Simulation summary

beta-Ga₂O₃ (C2/m), complex of a Li dopant on a Ga site and a Li dopant on a Ga site
functional: PBE0
remark: the host may rearrange around Li_Ga–Li_Ga(+2); the host may rearrange around Li_Ga–Li_Ga(+1)
transition level above valence band (+2/+1): 1.19 eV

tetragonal Cd₃MgTe₄ (I4̄2m), neutral Te-site vacancy, Te-rich limit
functional: r2SCAN+rVV10
unrelaxed formation energy: 3.95 eV
change of net moment: 0.0 μB

orthorhombic AgPS(100) surface (Pnma), top layer S, then Ag
functional: r²SCAN
surface energy: 0.3 J/m2

triclinic AsO₂ (P1̄)
functional: r2SCAN+rVV10
layer thickness between outermost nuclei: 3.67 Å
layer spacing in the crystal: 5.23 Å
shortest contact between layers: 2.87 Å

Ca2V3O8 (C2/m), (100) surface, ending in Ca over 4 O, from the bulk band edges
functional: r2SCAN+U
electron affinity: 1.5 eV

Cu2ZnGeSe2S2 (Pmn21), Sb on Ge's site
functional: r2SCAN with HSE06 band edges
emission width at 300 K (electron capture at charge +1): 0.26 eV

triclinic C₂₆H₂₈CdN₄O₈(010) surface (P1̄), top layer H, then half a layer of H, CH, C₂ON, CH (out of CH₂), H (out of CH₂), C, C, C, C, H, half a layer of H, CN and H
functional: r2SCAN+rVV10
surface energy: 0.2 J/m2

trigonal Cu₂Mg₂Sr₃As₄(101̄2) surface (P3̄m1), top layer half a layer of Sr, then Cu
functional: r²SCAN
tensile surface stress averaged over directions: 0.2 N/m